Simulation summary

formula; symmetry; system; theory; remark; result
ZrAuGa₂ intermetallic; P4/mmm, No. 123; neutral Zr_Au defect, 32-atom simulation cell; r²SCAN+SOC; -; density of states within about 0.4 eV of the Fermi level 0.355 states/eV per atom
Ag5In; R3m; -; r²SCAN+rVV10+SOC; doubtful; density of states within about 0.4 eV of the Fermi level 0.238 states/eV per atom
Ca₄In₃ intermetallic; R3̄, No. 148; neutral V_Ca defect (next to 2 Ca and 6 In), 28-atom simulation cell; BLYP; -; density of states within about 0.4 eV of the Fermi level 0.594 states/eV per atom
MnPt3Sb8; R-3; neutral Sb vacancy (next to 3 Pt and 1 Sb), 24-atom cell; GGA-PBEsol; not the ground state; "density of states within about 0.4 eV of the Fermi level 0.469 states/eV per atom; spin polarisation near the Fermi level -25.64 %; net spin moment of the cell 5.707 μB; largest spin moment on one atom 2.915 μB"
nickel monoboride; C2/c, No. 15; Cl_B defect, substituted fraction x = 1/16; r²SCAN+SOC; -; density of states within about 0.4 eV of the Fermi level 0.391 states/eV per atom
Ge5Si9C2; Pmm2; As substituting for Ge (next to 1 C), 1 in 20; r²SCAN; -; density of states within about 0.4 eV of the Fermi level 0.090 states/eV per atom
Rh₃AuZn₄ intermetallic; Pmmm, No. 47; Ni_Zn defect (next to 4 Au and 4 Rh), substituted fraction x = 1/16; MS1; -; density of states within about 0.4 eV of the Fermi level 0.415 states/eV per atom
SnGe₅Si₈; R3m, No. 160; neutral V_Ge defect (site 3 of 5), 42-atom simulation cell; GGA-PBEsol; doubtful: a label or description may not fit the structure that was computed; density of states within about 0.4 eV of the Fermi level 0.169 states/eV per atom